{"formula": "YMn6Ga2Sn4", "sg": "P6/mmm", "xc": "r²SCAN", "electrons per atom (filled shells, Y 4d)": 2.3, "band centre from the Fermi level (filled shells, Y 4d) [eV]": -2.33, "electrons per atom (filled shells, Mn 3d)": 5.6, "band centre from the Fermi level (filled shells, Mn 3d) [eV]": -2.91, "electrons per atom (filled shells, Ga 4s)": 1.3, "band centre from the Fermi level (filled shells, Ga 4s) [eV]": -6.91}
{"formula": "RhRu5Sc6", "sg": "Immm", "case": "99Ru Mössbauer spectrum", "xc": "r²SCAN", "mean isomer shift against Ru metal [mm/s]": -0.13}
{"formula": "AlAu2Pd5", "sg": "I4/mmm", "xc": "r²SCAN", "shear modulus [GPa]": 41.8, "Young's modulus [GPa]": 116, "Poisson ratio": 0.39, "density [g/cm³]": 12.9, "hydrostatic bulk modulus [GPa]": 175, "universal anisotropy index": 2.3}
{"formula": "Br4Na2Pb", "sg": "Cmmm", "xc": "r2SCAN+rVV10 shifted to the HSE06 gap", "onset of direct absorption at 1 per μm [eV]": 4.23, "calculated onset above band gap [eV]": 0.16, "onset of direct absorption at 10 per μm [eV]": 4.75, "direct absorption at 589 nm [per μm]": 0.00, "efficiency of an ideal solar cell 0.5 μm thick by direct absorption [%]": 0.0}
{"formula": "CuLa8Zn2", "sg": "C2/m", "xc": "r²SCAN", "bulk modulus [GPa]": 35}
{"formula": "Ir5RhSc6", "sg": "Cmmm", "xc": "r²SCAN", "colour CIELAB (L*)": 78, "colour CIELAB (a*)": 3, "colour CIELAB (b*)": 26, "colour CIELAB (C*)": 26}
{"formula": "La2Rh4Si3Ti", "sg": "P-4m2", "xc": "r²SCAN", "states at the Fermi level per eV per atom of its element (La 5d)": 0.59, "states at the Fermi level per eV per atom of its element (La 4f)": 0.081, "states at the Fermi level per eV per atom of its element (Ti 3d)": 1.10, "states at the Fermi level per eV per atom of its element (Rh 4d)": 0.31, "states at the Fermi level per eV per atom of its element (Si 3p)": 0.33}
{"formula": "Mg2InIrO6", "sg": "R3", "xc": "r²SCAN", "electron density of states mass [m_e]": 4.6, "effective density of conduction states at 300 K [per cm³]": 2.5e+20, "distance to the next conduction band of its spin [eV]": 0.18, "hole mass [m_e]": 7.6, "hole density of states mass [m_e]": 9.8, "effective density of valence states at 300 K [per cm³]": 7.7e+20}